Computed values

With r²SCAN+rVV10, we obtain for La2NiS6Zn (space group P4/mnc, tetragonal) a net moment of 0.0 μB/atom.
With r2SCAN meta-GGA, we obtain for BN3Zn3 (space group Pnma, orthorhombic) a net moment of 0.0 μB/atom.
With r²SCAN+rVV10, we obtain for AlHf6P2 (space group Pnma, orthorhombic) a net moment of 0.0 μB/atom.
Calculations on NiRuW (space group Amm2, orthorhombic) with r2SCAN meta-GGA yield a net moment of 0.0 μB/atom.
With r2SCAN meta-GGA, we obtain for Al6Be3GeN12Si2 (space group Pc, monoclinic) a net moment of 0.0 μB/atom.
Calculations on GeLa6Rb2SnTe6 (space group Fm-3m, cubic) with r²SCAN+rVV10 yield a net moment of 0.0 μB/atom.
With r²SCAN+rVV10, we obtain for Ge2SbSn (space group I41/a, tetragonal) a net moment of 0.0 μB/atom.
With r²SCAN+rVV10, we obtain for AlInNbTe5 (space group P-1, triclinic) (remark: the magnetic order is undecided) a net moment of 0.1 μB/atom.